Calculated properties

Q: What does ωB97M-V//ωB97X-D3(BJ) give for the reaction SnF3Br⁺(g) → SnF3(g) + Br⁺(g) (remark: not checked against measurements)?
A: The dissociation energy at 0 K is 3.11 eV.

Q: What does ωB97M-V//ωB97X-D3(BJ) give for the gas-phase dissociation SiCl(NMe2)3⁺ → Si(NMe2)3 + Cl⁺ (remark: not checked against measurements)?
A: The dissociation energy at 0 K is 10.56 eV.

Task: estimate the ωB97M-V//ωB97X-D3(BJ) result for the gas-phase dissociation HfMeCl2⁻ → HfMeCl⁻ + Cl (remark: not checked against measurements).
Answer: dissociation energy at 0 K 5.45 eV

Task: estimate the ωB97M-V//ωB97X-D3(BJ) result for the gas-phase dissociation BCl(OMe)⁺ → BCl⁺ + OCH3 (remark: not checked against measurements).
Answer: dissociation energy at 0 K 7.49 eV

Task: estimate the ωB97M-V//ωB97X-D3(BJ) result for the gas-phase dissociation Hf(OtBu)3⁻ → Hf(OtBu)2 + OtBu⁻ (remark: not checked against measurements).
Answer: dissociation energy at 0 K 3.49 eV

Q: What does ωB97M-V//ωB97X-D3(BJ) give for SOBr⁻(g) → SBr⁻(g) + O(g) (remark: not checked against measurements; a ground state's spin is unsure)?
A: The dissociation energy at 0 K is 4.15 eV.

Q: What does ωB97M-V//ωB97X-D3(BJ) give for the gas-phase dissociation ReO2(OMe)⁺ → ReO2 + OCH3⁺ (rearranged) (remark: not checked against measurements)?
A: The dissociation energy at 0 K is 2.83 eV.

Q: What does ωB97M-V//ωB97X-D3(BJ) give for the unimolecular decomposition of the free SiOF(OH) cation to O + SiF(OH)⁺ (remark: not checked against measurements)?
A: The dissociation energy at 0 K is 4.36 eV.

Q: What does ωB97M-V//ωB97X-D3(BJ) give for the gas-phase dissociation V(NMe2)3⁺ → V(NMe2)2 + NMe2⁺ (remark: not checked against measurements; a ground state's spin is unsure; the ion is taken intact, though it has a lower isomer)?
A: The dissociation energy at 0 K is 5.81 eV.

Q: What does ωB97M-V//ωB97X-D3(BJ) give for the reaction MoCl2Br3⁺(g) → MoClBr3(g) + Cl⁺(g) (remark: not checked against measurements; a ground state's spin is unsure)?
A: The dissociation energy at 0 K is 5.42 eV.

Task: estimate the ωB97M-V//ωB97X-D3(BJ) result for WO(NH2)2⁻(g) → W(NH2)2⁻(g) + O(g) (remark: not checked against measurements).
Answer: dissociation energy at 0 K 7.70 eV

Task: estimate the ωB97M-V//ωB97X-D3(BJ) result for the reaction IrCl(CO)2⁺(g) → IrCl(CO)(g) + CO⁺(g) (remark: not checked against measurements; includes a large, rough spin-orbit shift).
Answer: dissociation energy at 0 K 7.19 eV

Q: What does ωB97M-V//ωB97X-D3(BJ) give for the gas-phase dissociation TiMeF2⁻ → TiF2⁻ + CH3 (remark: not checked against measurements; a ground state's spin is unsure)?
A: The dissociation energy at 0 K is 2.55 eV.

Task: estimate the ωB97M-V//ωB97X-D3(BJ) result for the gas-phase dissociation AlCl(OMe)⁺ → Al(OMe) + Cl⁺ (remark: not checked against measurements).
Answer: dissociation energy at 0 K 8.58 eV

Task: estimate the ωB97M-V//ωB97X-D3(BJ) result for the gas-phase dissociation Mo(NtBu)2(OH)2⁺ → Mo(NtBu)(OH)2⁺ + NtBu (remark: not checked against measurements).
Answer: dissociation energy at 0 K 3.53 eV

Q: What does ωB97M-V//ωB97X-D3(BJ) give for the reaction Ni(CO)4⁺(g) → Ni(CO)3(g) + CO⁺(g) (remark: not checked against measurements; unsure, as CCSD(T) disagrees; the double hybrid and the other functionals disagree; may be wrong, to judge by measurements)?
A: The dissociation energy at 0 K is 7.44 eV.

Task: estimate the ωB97M-V//ωB97X-D3(BJ) result for the gas-phase dissociation La(OMe)3⁻ → La(OMe)2⁻ + OCH3 (remark: not checked against measurements).
Answer: dissociation energy at 0 K 4.33 eV

Task: estimate the ωB97M-V//ωB97X-D3(BJ) result for Te⁺ production from gas-phase TeF⁺ by loss of atomic fluorine (remark: not checked against measurements).
Answer: dissociation energy at 0 K 3.31 eV

Q: What does ωB97M-V//ωB97X-D3(BJ) give for the gas-phase dissociation PCl2(SMe)⁺ → PCl2⁺ + SMe (remark: not checked against measurements)?
A: The dissociation energy at 0 K is 2.20 eV.

Task: estimate the ωB97M-V//ωB97X-D3(BJ) result for the gas-phase dissociation GeCl4(py)⁺ (in loosely held pieces) → GeCl3(py)⁺ + Cl (py: pyridine) (remark: not checked against measurements; DFT may falsely share the charge between the ion's pieces).
Answer: dissociation energy at 0 K 0.19 eV

Task: estimate the ωB97M-V//ωB97X-D3(BJ) result for ZrCl2(OH)2⁻(g) → ZrCl(OH)2⁻(g) + Cl(g) (remark: not checked against measurements).
Answer: dissociation energy at 0 K 4.97 eV

Task: estimate the ωB97M-V//ωB97X-D3(BJ) result for the gas-phase dissociation Si(vinyl)F3⁻ → Si(vinyl)F2 + F⁻ (remark: not checked against measurements; the ion is at best metastable; a dipole-bound anion wouldn't show in this basis).
Answer: dissociation energy at 0 K 3.60 eV

Q: What does ωB97M-V//ωB97X-D3(BJ) give for the gas-phase dissociation TiCl2(OMe)2⁺ → TiCl2(OMe) + OCH3⁺ (rearranged) (remark: not checked against measurements)?
A: The dissociation energy at 0 K is 0.98 eV.

Task: estimate the ωB97M-V//ωB97X-D3(BJ) result for the gas-phase dissociation FeF2(CO)2⁻ → FeF2(CO)⁻ + CO (remark: not checked against measurements; a ground state's spin is unsure; spin-contaminated).
Answer: dissociation energy at 0 K 0.59 eV

Task: estimate the ωB97M-V//ωB97X-D3(BJ) result for the gas-phase dissociation GaMe2(hfac)⁻ → GaMe2⁻ + hfac (hfac: hexafluoroacetylacetonato) (remark: not checked against measurements).
Answer: dissociation energy at 0 K 5.84 eV

Task: estimate the ωB97M-V//ωB97X-D3(BJ) result for loss of F⁻ from gaseous WHF4⁻ to give WHF3 (remark: not checked against measurements).
Answer: dissociation energy at 0 K 3.92 eV

Q: What does ωB97M-V//ωB97X-D3(BJ) give for the gas-phase dissociation CuCl(C2Me2)⁺ → CuCl⁺ + MeC≡CMe (C2Me2: 2-butyne) (remark: not checked against measurements; the double hybrid and the other functionals disagree)?
A: The dissociation energy at 0 K is 2.84 eV.

Q: What does ωB97M-V//ωB97X-D3(BJ) give for the BCl⁻ + NH2 dissociation channel of gas-phase BCl(NH2)⁻ (remark: not checked against measurements)?
A: The dissociation energy at 0 K is 4.86 eV.

Task: estimate the ωB97M-V//ωB97X-D3(BJ) result for the gas-phase dissociation InF(NH2)2⁺ → In(NH2)2⁺ + F (remark: not checked against measurements).
Answer: dissociation energy at 0 K 2.50 eV

Task: estimate the ωB97M-V//ωB97X-D3(BJ) result for the reaction MnI(CO)⁺(g) → Mn(CO)(g) + I⁺(g) (remark: not checked against measurements; includes a large, rough spin-orbit shift; a ligand is only loosely held, with no true bond).
Answer: dissociation energy at 0 K 5.88 eV

Q: What does ωB97M-V//ωB97X-D3(BJ) give for the gas-phase dissociation ZrCpCl3⁻ → ZrCl3⁻ + Cp (remark: not checked against measurements; a ground state's spin is unsure)?
A: The dissociation energy at 0 K is 3.98 eV.

Q: What does ωB97M-V//ωB97X-D3(BJ) give for the gas-phase dissociation Fe(CO)4(NCMe)⁺ → Fe(CO)4 + MeCN⁺ (NCMe: acetonitrile) (remark: not checked against measurements; the double hybrid and the other functionals disagree; far from the other functionals; a ground state's spin is unsure)?
A: The dissociation energy at 0 K is 6.55 eV.